Relaxed structures from a DFT study of interstitial Ti at the 90° Shockley partial in Si (Fd-3m)

They can include metastable forms and reference structures, such as a clean host or a free molecule. Learned potentials proposed many of the starting structures, and made any amorphous part.

The defect in the dipole's cell (Si576Ti, net moment 2 μB), relaxed in r2SCAN:
577
Lattice="18.8433 -18.9121 -0.0004 21.0148 18.9121 -0.0003 0 0 15.3992" pbc="T T T"
Si 16.504 -15.389 0.025
Si 16.426 -13.024 0.007
Si 23.081 -12.991 0.041
Si 18.647 -12.226 0.02
Si 11.924 -9.866 0.001
Si 25.227 -9.82 0.02
Si 20.843 -9.063 0.007
Si 7.479 -6.653 0.021
Si 29.642 -6.033 0.009
Si 23.093 -5.896 0.002
Si 9.71 -5.791 0.026
Si 29.663 -3.722 0.043
Si 23.196 -3.543 0.001
Si 25.415 -2.748 0.019
Si 25.567 -0.392 0.028
Si 35.493 0.331 0.038
Si 27.77 0.401 0.031
Si 35.29 2.705 0.011
Si 26.208 6.695 0.001
Si 26.249 9.07 0.003
Si 28.491 9.862 0
Si 23.979 12.997 0.016
Si 23.886 15.356 0.038
Si 19.446 16.151 -0.001
Si 21.005 -16.155 0.055
Si 25.253 -12.154 0.051
Si 9.703 -3.375 0.053
Si 5.08 -2.748 0.068
Si 37.838 -0.423 0.053
Si 2.495 0.402 0.11
Si 8.643 2.899 0.129
Si 4.337 3.568 0.079
Si 4.748 -0.393 0.211
Si 9.093 0.621 0.519
Si 11.356 0.627 1.435
Si 31.062 0.383 1.637
Si 15.736 -0.403 1.734
Si 32.946 -6.031 1.83
Si 32.942 -3.711 1.751
Si 13.151 -3.48 1.831
Si 15.45 -2.749 1.849
Si 17.994 0.385 1.828
Si 11.769 2.909 1.798
Si 13.984 3.592 1.829
Si 17.686 -16.158 1.94
Si 19.782 -12.999 1.946
Si 15.268 -12.267 1.924
Si 15.27 -9.881 1.908
Si 21.953 -9.84 1.934
Si 28.522 -9.791 1.903
Si 17.507 -9.083 1.916
Si 10.811 -9.033 1.927
Si 24.151 -9.021 1.941
Si 30.752 -6.78 1.908
Si 17.55 -6.714 1.893
Si 24.183 -6.673 1.929
Si 10.829 -6.627 1.94
Si 13.086 -5.862 1.874
Si 19.785 -5.916 1.908
Si 26.393 -5.881 1.922
Si 19.896 -3.555 1.892
Si 35.102 -2.902 1.904
Si 22.131 -2.743 1.921
Si 28.687 -2.741 1.942
Si 22.362 -0.389 1.915
Si 39.016 0.394 1.933
Si 18.275 2.734 1.856
Si 31.705 2.663 1.859
Si 24.937 2.759 1.922
Si 34.054 3.391 1.92
Si 20.509 3.542 1.89
Si 27.227 3.513 1.944
Si 34.041 5.806 1.925
Si 14.049 5.932 1.867
Si 20.626 5.9 1.896
Si 27.314 5.885 1.928
Si 29.577 6.637 1.906
Si 16.258 6.69 1.87
Si 22.857 6.699 1.915
Si 9.684 6.804 1.884
Si 16.288 9.031 1.874
Si 29.602 9.038 1.923
Si 22.899 9.061 1.917
Si 11.905 9.812 1.904
Si 18.486 9.833 1.895
Si 25.129 9.852 1.932
Si 18.461 12.184 1.895
Si 25.113 12.221 1.942
Si 20.654 12.989 1.918
Si 20.557 15.343 1.927
Si 19.884 -15.355 1.968
Si 21.982 -12.196 1.958
Si 6.324 -5.885 1.951
Si 6.255 -3.513 1.984
Si 26.481 -3.533 1.952
Si 8.475 -2.649 2.01
Si 1.415 -0.406 2.003
Si 28.771 -0.323 1.961
Si 24.6 0.416 1.98
Si 5.437 2.77 2.015
Si 7.564 3.665 2.04
Si 7.506 5.997 1.981
Si 22.748 16.148 1.96
Si 34.69 -0.606 2.099
Si 5.813 0.423 2.166
Si 8.089 -0.312 2.373
Si 32.524 -0.661 3.179
Si 12.37 -0.308 3.434
Si 14.661 0.399 3.629
Si 32.029 -2.964 3.731
Si 12.028 -2.651 3.746
Si 14.989 2.744 3.748
Si 10.768 3.76 3.748
Si 16.445 -13.009 3.847
Si 11.925 -9.863 3.847
Si 18.636 -9.852 3.843
Si 14.163 -9.063 3.828
Si 27.444 -9.01 3.831
Si 14.198 -6.679 3.803
Si 20.889 -6.694 3.835
Si 27.459 -6.676 3.842
Si 29.689 -5.977 3.834
Si 16.451 -5.913 3.811
Si 16.552 -3.549 3.783
Si 23.214 -3.529 3.847
Si 18.813 -2.76 3.811
Si 19.067 -0.408 3.771
Si 21.314 0.403 3.836
Si 35.341 2.709 3.828
Si 21.593 2.754 3.82
Si 30.644 3.424 3.836
Si 17.212 3.529 3.779
Si 23.849 3.551 3.849
Si 30.685 5.823 3.846
Si 17.321 5.885 3.797
Si 23.96 5.912 3.844
Si 10.777 6.066 3.795
Si 32.929 6.646 3.847
Si 12.995 6.741 3.798
Si 19.536 6.687 3.818
Si 19.577 9.044 3.825
Si 13.004 9.063 3.822
Si 15.208 9.818 3.798
Si 21.79 9.844 3.841
Si 15.193 12.149 3.783
Si 21.766 12.203 3.847
Si 17.381 12.941 3.84
Si 21.007 -16.15 3.901
Si 16.536 -15.369 3.852
Si 23.088 -12.981 3.889
Si 18.662 -12.212 3.862
Si 25.262 -12.139 3.898
Si 25.244 -9.798 3.867
Si 20.852 -9.052 3.853
Si 7.478 -6.654 3.873
Si 23.105 -5.883 3.85
Si 9.709 -5.791 3.876
Si 29.756 -3.64 3.856
Si 9.7 -3.375 3.903
Si 5.078 -2.746 3.917
Si 25.433 -2.724 3.869
Si 25.715 -0.382 3.89
Si 38.057 -0.412 3.891
Si 2.485 0.403 3.949
Si 35.841 0.373 3.877
Si 28.325 2.696 3.885
Si 4.34 3.575 3.927
Si 26.212 6.686 3.86
Si 26.251 9.063 3.858
Si 28.491 9.86 3.854
Si 23.977 12.998 3.867
Si 17.31 15.275 3.857
Si 23.885 15.358 3.887
Si 19.465 16.137 3.859
Ti 30.119 -1.095 3.958
Si 27.955 0.369 4.049
Si 8.642 2.9 3.978
Si 4.741 -0.391 4.055
Si 9.09 0.621 4.369
Si 11.352 0.627 5.284
Si 32.472 0.284 5.433
Si 15.736 -0.402 5.585
Si 11.767 2.909 5.648
Si 17.563 -6.699 5.741
Si 32.961 -6.032 5.725
Si 13.087 -5.862 5.723
Si 32.957 -3.719 5.727
Si 13.15 -3.48 5.681
Si 19.909 -3.546 5.74
Si 15.449 -2.749 5.699
Si 34.744 -0.438 5.746
Si 17.995 0.386 5.68
Si 31.957 2.625 5.669
Si 18.275 2.735 5.707
Si 20.51 3.542 5.741
Si 13.981 3.593 5.678
Si 14.047 5.932 5.716
Si 20.626 5.901 5.747
Si 16.256 6.691 5.72
Si 9.685 6.81 5.731
Si 16.287 9.033 5.729
Si 11.903 9.835 5.742
Si 17.694 -16.148 5.788
Si 19.89 -15.348 5.816
Si 13.088 -13.037 5.764
Si 19.788 -12.992 5.793
Si 15.314 -12.222 5.769
Si 21.986 -12.191 5.806
Si 15.293 -9.85 5.755
Si 21.958 -9.835 5.781
Si 28.525 -9.783 5.751
Si 17.526 -9.062 5.763
Si 10.813 -9.032 5.776
Si 24.156 -9.017 5.788
Si 30.752 -6.751 5.767
Si 24.193 -6.669 5.773
Si 10.83 -6.626 5.789
Si 6.323 -5.883 5.801
Si 19.797 -5.905 5.755
Si 26.404 -5.875 5.77
Si 6.253 -3.511 5.834
Si 26.518 -3.53 5.769
Si 28.738 -2.778 5.832
Si 35.066 -2.797 5.761
Si 22.147 -2.735 5.768
Si 22.415 -0.385 5.764
Si 24.678 0.407 5.824
Si 39.086 0.412 5.825
Si 24.952 2.756 5.78
Si 27.239 3.506 5.815
Si 34.175 3.497 5.752
Si 27.32 5.881 5.794
Si 7.507 6.001 5.829
Si 29.578 6.645 5.774
Si 22.857 6.699 5.767
Si 29.603 9.044 5.781
Si 22.899 9.061 5.769
Si 18.489 9.824 5.756
Si 25.128 9.851 5.783
Si 18.469 12.169 5.769
Si 25.111 12.221 5.793
Si 20.658 12.988 5.775
Si 20.569 15.342 5.789
Si 22.757 16.15 5.816
Si 8.472 -2.648 5.86
Si 1.458 -0.399 5.88
Si 5.435 2.773 5.864
Si 7.563 3.668 5.888
Si 5.805 0.424 6.014
Si 29.363 -0.491 6.224
Si 8.083 -0.311 6.221
Si 12.364 -0.307 7.283
Si 31.496 -0.613 7.373
Si 14.654 0.4 7.476
Si 16.555 -3.546 7.631
Si 31.867 -2.912 7.609
Si 12.027 -2.651 7.595
Si 19.081 -0.408 7.615
Si 14.985 2.744 7.597
Si 30.739 3.35 7.637
Si 17.207 3.531 7.627
Si 10.765 3.762 7.597
Si 17.318 5.886 7.647
Si 10.774 6.068 7.643
Si 12.992 6.748 7.643
Si 16.557 -15.353 7.709
Si 16.458 -12.993 7.698
Si 23.084 -12.986 7.739
Si 18.673 -12.203 7.713
Si 25.256 -12.148 7.748
Si 11.931 -9.859 7.695
Si 18.644 -9.843 7.692
Si 25.233 -9.812 7.717
Si 14.17 -9.057 7.677
Si 20.86 -9.046 7.702
Si 27.429 -9.029 7.681
Si 14.201 -6.675 7.652
Si 20.898 -6.688 7.683
Si 27.442 -6.706 7.691
Si 7.477 -6.649 7.723
Si 29.658 -6.012 7.7
Si 16.456 -5.909 7.66
Si 23.115 -5.878 7.696
Si 9.709 -5.79 7.726
Si 29.707 -3.7 7.73
Si 23.236 -3.523 7.686
Si 18.817 -2.758 7.656
Si 25.468 -2.725 7.702
Si 38.004 -0.402 7.718
Si 21.337 0.401 7.677
Si 35.766 0.398 7.682
Si 28.391 2.687 7.733
Si 35.363 2.749 7.686
Si 21.597 2.753 7.67
Si 23.855 3.548 7.698
Si 30.722 5.778 7.666
Si 23.962 5.911 7.694
Si 19.534 6.685 7.67
Si 26.212 6.688 7.714
Si 32.95 6.652 7.689
Si 19.578 9.039 7.681
Si 13 9.072 7.664
Si 26.251 9.066 7.71
Si 15.21 9.81 7.659
Si 21.788 9.846 7.692
Si 28.49 9.868 7.706
Si 15.198 12.136 7.66
Si 21.767 12.204 7.702
Si 17.368 12.975 7.683
Si 23.978 13.001 7.718
Si 17.297 15.326 7.694
Si 23.888 15.359 7.742
Si 19.462 16.15 7.71
Si 21.006 -16.149 7.754
Si 9.7 -3.373 7.753
Si 5.08 -2.744 7.77
Si 25.785 -0.383 7.763
Si 2.506 0.409 7.824
Si 8.639 2.901 7.827
Si 4.338 3.573 7.778
Si 4.754 -0.388 7.919
Si 28.083 0.347 7.953
Si 9.082 0.621 8.22
Si 11.348 0.627 9.134
Si 32.5 0.326 9.313
Si 15.732 -0.403 9.427
Si 32.907 -3.68 9.543
Si 13.151 -3.48 9.53
Si 15.45 -2.749 9.547
Si 17.989 0.385 9.515
Si 11.765 2.91 9.497
Si 13.979 3.596 9.527
Si 17.692 -16.146 9.645
Si 13.096 -13.02 9.616
Si 19.785 -12.994 9.646
Si 15.321 -12.213 9.621
Si 15.298 -9.843 9.606
Si 21.951 -9.842 9.633
Si 28.521 -9.79 9.6
Si 17.53 -9.058 9.613
Si 10.816 -9.033 9.623
Si 24.147 -9.03 9.64
Si 30.745 -6.777 9.614
Si 17.566 -6.696 9.59
Si 24.176 -6.685 9.626
Si 10.831 -6.627 9.638
Si 32.939 -6.005 9.571
Si 13.088 -5.861 9.573
Si 19.8 -5.904 9.603
Si 26.382 -5.907 9.621
Si 26.461 -3.567 9.636
Si 19.914 -3.545 9.584
Si 35.03 -2.777 9.6
Si 22.154 -2.738 9.607
Si 22.424 -0.388 9.611
Si 34.724 -0.419 9.585
Si 31.976 2.65 9.553
Si 18.271 2.734 9.551
Si 24.966 2.753 9.623
Si 20.504 3.542 9.584
Si 34.186 3.523 9.609
Si 14.044 5.937 9.564
Si 20.624 5.898 9.594
Si 27.331 5.873 9.636
Si 29.595 6.625 9.595
Si 16.256 6.688 9.574
Si 22.852 6.703 9.611
Si 9.682 6.805 9.581
Si 16.287 9.029 9.586
Si 29.61 9.032 9.617
Si 22.898 9.064 9.617
Si 11.905 9.818 9.597
Si 18.483 9.836 9.602
Si 25.125 9.86 9.629
Si 18.459 12.189 9.61
Si 25.112 12.228 9.642
Si 20.653 12.995 9.625
Si 20.562 15.351 9.64
Si 19.888 -15.35 9.672
Si 21.983 -12.197 9.659
Si 6.323 -5.877 9.651
Si 6.254 -3.507 9.686
Si 28.681 -2.875 9.672
Si 8.474 -2.647 9.712
Si 1.425 -0.4 9.726
Si 24.692 0.403 9.673
Si 39.038 0.408 9.667
Si 5.431 2.771 9.717
Si 27.265 3.495 9.652
Si 7.56 3.664 9.741
Si 7.503 5.997 9.68
Si 22.752 16.152 9.668
Si 5.804 0.424 9.879
Si 29.106 -0.586 9.956
Si 8.084 -0.31 10.08
Si 31.337 -0.6 11.064
Si 12.369 -0.307 11.131
Si 14.659 0.4 11.324
Si 31.792 -2.883 11.423
Si 12.03 -2.651 11.445
Si 14.986 2.745 11.445
Si 10.768 3.762 11.448
Si 11.93 -9.858 11.547
Si 18.638 -9.847 11.544
Si 14.169 -9.057 11.528
Si 27.421 -9.046 11.532
Si 14.201 -6.676 11.503
Si 20.888 -6.694 11.534
Si 27.428 -6.726 11.543
Si 29.648 -6.049 11.55
Si 16.456 -5.911 11.51
Si 23.102 -5.889 11.548
Si 16.556 -3.548 11.479
Si 23.207 -3.533 11.542
Si 18.818 -2.761 11.502
Si 19.061 -0.408 11.452
Si 21.306 0.403 11.502
Si 35.729 0.402 11.541
Si 21.588 2.754 11.509
Si 35.353 2.754 11.543
Si 30.718 3.385 11.484
Si 17.21 3.525 11.476
Si 23.843 3.556 11.528
Si 30.71 5.8 11.514
Si 17.321 5.878 11.495
Si 23.958 5.917 11.534
Si 10.775 6.067 11.494
Si 12.993 6.744 11.497
Si 19.535 6.685 11.516
Si 26.207 6.701 11.543
Si 32.945 6.655 11.54
Si 19.578 9.04 11.523
Si 13 9.066 11.52
Si 26.25 9.075 11.549
Si 15.203 9.82 11.508
Si 21.788 9.847 11.54
Si 28.492 9.866 11.542
Si 15.181 12.152 11.501
Si 21.766 12.207 11.549
Si 17.356 12.983 11.528
Si 17.27 15.335 11.529
Si 20.994 -16.155 11.611
Si 16.549 -15.356 11.566
Si 16.452 -12.996 11.553
Si 23.076 -12.994 11.592
Si 18.667 -12.208 11.567
Si 25.25 -12.158 11.6
Si 25.224 -9.824 11.568
Si 20.853 -9.053 11.554
Si 7.479 -6.65 11.567
Si 9.712 -5.791 11.575
Si 29.657 -3.746 11.584
Si 9.703 -3.375 11.602
Si 5.079 -2.743 11.622
Si 25.428 -2.74 11.563
Si 25.736 -0.393 11.638
Si 37.97 -0.401 11.582
Si 28.38 2.667 11.586
Si 4.33 3.566 11.632
Si 23.977 13.003 11.568
Si 23.887 15.363 11.591
Si 19.441 16.153 11.558
Si 2.464 0.399 11.681
Si 8.642 2.9 11.678
Si 4.729 -0.391 11.773
Si 28.03 0.313 11.792
Si 9.094 0.622 12.07
Si 11.356 0.628 12.985
Si 32.291 0.333 13.097
Si 15.735 -0.402 13.278
Si 11.768 2.91 13.347
Si 17.559 -6.702 13.442
Si 32.918 -5.984 13.409
Si 13.088 -5.862 13.424
Si 19.901 -3.551 13.439
Si 32.862 -3.648 13.365
Si 13.153 -3.48 13.38
Si 34.995 -2.776 13.433
Si 15.453 -2.75 13.397
Si 22.348 -0.389 13.443
Si 34.567 -0.434 13.386
Si 17.994 0.384 13.368
Si 18.275 2.733 13.403
Si 31.926 2.675 13.397
Si 20.508 3.542 13.434
Si 13.983 3.593 13.378
Si 14.047 5.932 13.415
Si 20.626 5.899 13.442
Si 16.259 6.683 13.419
Si 29.573 6.652 13.433
Si 9.682 6.804 13.433
Si 16.291 9.021 13.423
Si 18.486 9.83 13.444
Si 18.462 12.18 13.443
Si 17.668 -16.158 13.507
Si 19.871 -15.362 13.528
Si 13.08 -13.032 13.471
Si 19.772 -13.006 13.5
Si 15.307 -12.224 13.473
Si 21.972 -12.208 13.511
Si 15.29 -9.852 13.458
Si 21.939 -9.854 13.485
Si 28.519 -9.791 13.452
Si 17.522 -9.066 13.465
Si 10.814 -9.034 13.475
Si 24.135 -9.046 13.491
Si 30.736 -6.777 13.472
Si 24.157 -6.705 13.478
Si 10.831 -6.628 13.489
Si 6.326 -5.884 13.499
Si 19.792 -5.91 13.456
Si 26.36 -5.938 13.473
Si 26.412 -3.606 13.489
Si 6.257 -3.512 13.534
Si 28.62 -2.931 13.524
Si 22.136 -2.743 13.464
Si 24.576 0.423 13.482
Si 24.927 2.766 13.459
Si 27.215 3.533 13.459
Si 34.159 3.506 13.465
Si 27.31 5.9 13.466
Si 7.504 5.996 13.53
Si 22.855 6.7 13.46
Si 29.602 9.048 13.462
Si 22.9 9.062 13.464
Si 11.902 9.816 13.453
Si 25.128 9.856 13.477
Si 25.113 12.224 13.49
Si 20.652 12.996 13.471
Si 20.56 15.353 13.479
Si 22.75 16.152 13.516
Si 8.476 -2.649 13.56
Si 1.386 -0.405 13.596
Si 38.971 0.392 13.551
Si 5.436 2.77 13.565
Si 7.563 3.664 13.59
Si 5.812 0.423 13.718
Si 28.986 -0.645 13.773
Si 8.089 -0.312 13.922
Si 31.152 -0.611 14.875
Si 12.372 -0.307 14.983
Si 14.663 0.399 15.177
Si 16.552 -3.55 15.332
Si 31.788 -2.858 15.268
Si 12.03 -2.651 15.295
Si 19.059 -0.408 15.313
Si 14.989 2.744 15.296
Si 30.638 3.429 15.301
Si 17.213 3.527 15.327
Si 10.769 3.76 15.298
Si 17.322 5.881 15.345
Si 10.775 6.066 15.345
Si 12.994 6.74 15.348
Si 15.208 9.806 15.341
Si 15.191 12.134 15.315
Si 17.293 15.31 15.335
Si 18.626 -9.863 15.396
Si 14.162 -9.064 15.38
Si 27.423 -9.041 15.385
Si 14.197 -6.681 15.355
Si 20.879 -6.704 15.388
Si 27.427 -6.72 15.397
Si 16.451 -5.914 15.361
Si 18.813 -2.762 15.358
Si 21.302 0.405 15.371
Si 28.302 2.722 15.384
Si 21.588 2.755 15.365
Si 23.844 3.555 15.39
Si 30.679 5.827 15.35
Si 23.958 5.916 15.389
Si 32.928 6.641 15.393
Si 19.537 6.685 15.367
Si 19.578 9.041 15.372
Si 13.002 9.061 15.369
Si 21.79 9.844 15.389
Si 21.767 12.203 15.394
Si 17.363 12.964 15.359
